[HSE06 hybrid DFT] LiAg2BiCl6 (R3), neutral Cl vacancy (site 1 of 2), 30-atom cell: calculated largest spacing between adjacent energy levels near the Fermi level = 1.276 eV, calculated HOMO-LUMO gap = 1.263 eV, total magnetization of the cell = 1 μB, largest atomic spin magnetic moment = 0.376 μB
[DD-PBE0] Ga4B3P7 (Cm, no. 8): calculated largest spacing between adjacent energy levels near the Fermi level = 1.200 eV, calculated HOMO-LUMO gap = 1.200 eV
[BLYP] K3YV2O8 (P-3m1): calculated largest spacing between adjacent energy levels near the Fermi level = 3.366 eV, calculated HOMO-LUMO gap = 3.366 eV
[HSE06 hybrid DFT] K3B6O10Cl (R3m), Cs substituting for K, 1 in 9: calculated largest spacing between adjacent energy levels near the Fermi level = 6.873 eV, calculated HOMO-LUMO gap = 6.873 eV
[r2SCAN0] HgZnSe2 (P-4m2), neutral Se vacancy, 32-atom cell: calculated largest spacing between adjacent energy levels near the Fermi level = 2.490 eV, calculated HOMO-LUMO gap = 2.490 eV
[HSE06 hybrid DFT] Ga7As6Sb (I-4m2, no. 119): calculated largest spacing between adjacent energy levels near the Fermi level = 1.030 eV, calculated HOMO-LUMO gap = 1.030 eV
[HSE06 hybrid DFT] KAgCl3 (C2/c, no. 15), Na_K, 1/6 substitution: calculated largest spacing between adjacent energy levels near the Fermi level = 3.244 eV, calculated HOMO-LUMO gap = 0.000 eV
[r2SCAN meta-GGA] PbCd3Se2Te2 (Pm, no. 6), neutral Te_Pb, 32-atom simulation cell: calculated largest spacing between adjacent energy levels near the Fermi level = 0.837 eV, calculated HOMO-LUMO gap = 0.837 eV